| crystal | symmetry | case | method | remark | ionization energy [eV] |
|---|---|---|---|---|---|
| Cu₂HgSiTe₃Se(110) slab | Cm, #8 | half a layer of Hg termination above Te, Cu and Te, from the bulk band edges | r²SCAN+rVV10 | - | 4.7 |
| ordered Hg₀.₂₅Zn₀.₇₅S(010) slab | Pmn2₁, #31 | Zn₂S₂ termination above S, from the bulk band edges | r²SCAN | - | 6.2 |
| ordered Mg₀.₅Zn₀.₅Te(110) slab | I-42d, #122 | Te termination above MgZn, from the bulk band edges | r²SCAN+rVV10 | - | 5.8 |
| calcium zirconium titanium nitride (Ca₂ZrTiN₄) | P2/m, #10 | (10-1) surface, N termination above CaZr, from the bulk band edges | r²SCAN | - | 3.0 |
| wurtz-stannite AgCd₂GaS₄(010) slab | - | Cd₂S₂ termination above GaS, from the bulk band edges | r²SCAN | - | 6.2 |
| boron disulfide (BS₂) | P2₁/c, #14 | (001) surface, BS₂ termination above BS₂, from the bulk band edges | r²SCAN+rVV10 | - | 6.1 |
| barium magnesium hafnium selenide (Ba₂MgHfSe₅) | Cmc2₁, #36 | (100) surface, Ba₂MgHfSe₅ termination above Ba₂MgHfSe₅, from the bulk band edges | r²SCAN+rVV10 | - | 4.9 |
| CsBiGeS₄(001) slab | P2₁/c, #14 | Cs termination above S, from the bulk band edges | HSE | - | 4.3 |
| ordered Ga₀.₁₂₅Al₀.₈₇₅N(021) slab | Cm, #8 | Al₄N₄ termination above GaAl₃N₄, from the bulk band edges | HSE | - | 6.6 |
| barium samarium niobate (Ba₂SmNbO₆) | Fm-3m, #225 | (110) surface, 2 O termination above Ba₂SmNbO₂, from the bulk band edges | r²SCAN | 4f levels left out | 5.8 |
| nickel iridium fluoride (NiIrF₆) | P-31c, #163 | (0001) surface, Ni termination above 3 F, from the bulk band edges | r²SCAN | - | 8.0 |
| C₈H₄ClN₂OTl(012) slab | P2₁/c, #14 | H termination above TlH₂ and C, from the bulk band edges | r²SCAN+rVV10 | - | 5.1 |